DFT results

compound & system & functional & remark & shortest bond length P-Cl [Å] & longest bond length P-Cl [Å] & bond length P-Al (to the surface) [Å] & height above the adsorbate-free surface's top heavy atom [Å] \\
\hline
bare (0001) surface of α-Al2O3 & P atom (bonded to 3 Cl, and to Al of the surface) of intact adsorbed PCl3, 0.73 nm⁻² coverage & r2SCAN+rVV10 & at best metastable, as a reacted form is lower & 2.01 & 2.02 & 2.50 & 2.7 \\